Calculated properties

Sc₂AgZn (Pmma), +1% biaxial strain in the (001) plane
functional: r²SCAN
maximum first-shell Zn–neighbour separation r_max: 3.427 Å
strain perpendicular to the (001) plane: -0.663 %

PbZn3SSe3 (Pmm2), +0.5% uniaxial strain along [010]
functional: HSE
maximum first-shell Zn–neighbour separation r_max: 2.685 Å